Calculated properties

| crystal | case | method | remark | Hf 4f7/2 binding energy (referenced to the vacuum level of the adsorbate-free surface, calibrated to one measured line) [eV] |
|---|---|---|---|---|
| monoclinic HfO2(-111) fluorinated to 18.3 F atoms/nm² | surface Hf atom (bonded to 5 F and O, and to N of the adsorbate; 0.7 Å below the adsorbate-free surface's top heavy atom) beside intact adsorbed ZrCp(NMe2)3, at a coverage of 0.76/nm² | r²SCAN ΔSCF on r²SCAN+rVV10 geometries | its lab check passed, but had no case like this; the surface is metastable, as it has a lower form; partly dissociated, with a bond stretched by over 18%; its calibration, in a metal, may not carry over; a bond of the surface opens; less sure, as electrons probably drifted into a level that the hole pulls down; less sure for a transition metal in a compound | 25.30 |